Computed values

| compound | symmetry | system | functional | remark | shortest As–Ru separation, defect charge +1 [angstrom] | shortest As–Ru separation, defect charge 0 [angstrom] |
|---|---|---|---|---|---|---|
| FeSi-type RuSi | P213 | interstitial As | DD-RSH-CAM | the guest may have taken a host atom's site | 2.40 | 2.40 |